| Formula | Symmetry | Theory | Hole mass (harmonic mean over directions) [m_e] |
|---|---|---|---|
| orthorhombic Ag1 Cl3 Li2 | Immm, orthorhombic | r²SCAN | 1.414 |
| monoclinic Ag2 Ge1 In2 O6 | C2/m, monoclinic | vdW-DF3-opt1 | 1.699 |